Ni₂PdSn (space group F4̄3m, No. 216) by PBE -> D(E) averaged from about 0.2 eV below to about 0.2 eV above EF 0.680 states/eV per atom, avg. Fermi velocity vF 5.026 10⁵ m/s